crystal, symmetry, method, absorption cross section per unit volume of a small sphere in water from 400 to 700 nm [μm²/μm³], absorption cross section per unit volume of a small sphere in water from 700 to 1350 nm [μm²/μm³]
hexagonal YCo4B, P6/mmm, DFT (r2SCAN), 16, 4.2